Within DFT-LDA, a nanosheet of orthorhombic TiMoSe4 in Pmma, no. 51 (1 ML) is found to have a theoretical bandgap energy of 0.0 eV.